trigonal C₅CrSi₂Ta₂ (space group P3m1) was studied in GGA-PBEsol (remark: doubtful), where its density equals 7.404 g/cm3, its nearest-neighbor distance averaged over all atoms equals 1.953 Å, its lattice parameter a equals 3.194 Å, its length of lattice vector c equals 26.92 Å and its Cr-site bond length averaged over the 4 nearest neighbours equals 1.939 Å.